Computed values

| Crystal | System | Functional | Remark | Average a-axis dynamical effective charge of oxygen [e] | Average Born effective charge of O along the b axis [e] | Average Born effective charge of O along the c axis [e] |
|---|---|---|---|---|---|---|
| perovskite-phase BaTiO3 with La occupying 2 of the Ba sites and Ga occupying 2 of the Ti sites in 8 formula units | solid solution modeled by a single SQS, zero applied stress, Cm space group, a ≤ b ≤ c in pseudocubic notation | PBEsol on r²SCAN+rVV10 geometries | not checked against measurements | -3.04 | -2.98 | -2.98 |